Simulation summary

tetragonal YAlIn₂ (P4/mmm) | PBEsol | D(E) averaged from about 0.4 eV below to about 0.4 eV above E_F: 0.417 states/eV per atom
tetragonal Si₃C (P4̄m2), As_Si (next to 4 Si), +1.2% (001) epitaxial strain, dopant fraction 1/24 | AM05 | D(E) averaged from about 0.4 eV below to about 0.4 eV above E_F: 0.109 states/eV per atom
orthorhombic MoReS₂Te₂ (Imm2), Bi_Re, substitution level 1/4 | revTPSS | D(E) averaged from about 0.4 eV below to about 0.4 eV above E_F: 0.437 states/eV per atom
SrCaCu2O4 (P4/mmm), neutral Ca vacancy, 32-atom cell | PBE | D(E) averaged from about 0.4 eV below to about 0.4 eV above E_F: 0.353 states/eV per atom
rhombohedral AgAl (R3̄m), Agᵢ×, 32-atom simulation cell | LDA | D(E) averaged from about 0.4 eV below to about 0.4 eV above E_F: 0.312 states/eV per atom
tetragonal Hf₂Ti₃N₅ (I4/mmm), O_N (next to 1 Hf and 5 Ti), 20% O doping | PBEsol | D(E) averaged from about 0.4 eV below to about 0.4 eV above E_F: 0.415 states/eV per atom
rhombohedral BeGePAs (R3m), S_As, 14.3% S doping | PBE | D(E) averaged from about 0.4 eV below to about 0.4 eV above E_F: 0.115 states/eV per atom
VS₂, Bi_V in a sheet, substitution level 1/12 | r2SCAN | D(E) averaged from about 0.4 eV below to about 0.4 eV above E_F: 0.523 states/eV per atom
orthorhombic HfWTi₂O₈ (Cmm2), Hf_Ti× (site 1 of 2), 24-atom simulation cell | PBEsol | D(E) averaged from about 0.4 eV below to about 0.4 eV above E_F: 0.404 states/eV per atom | DOS spin polarization near E_F: 28.78 % | net spin magnetization integrated over the cell: 1.84 μ_B | largest on-site spin moment: 0.312 μ_B
In2GaAs2Sb (P3m1) | PBEsol | D(E) averaged from about 0.4 eV below to about 0.4 eV above E_F: 0.090 states/eV per atom
trigonal Ga₃AsSb₂ (P3m1), Cuᵢ×, 24-atom simulation cell | PBE | D(E) averaged from about 0.4 eV below to about 0.4 eV above E_F: 0.132 states/eV per atom
Ta2VSi3C6 (P3m1) | AM05 | D(E) averaged from about 0.4 eV below to about 0.4 eV above E_F: 0.393 states/eV per atom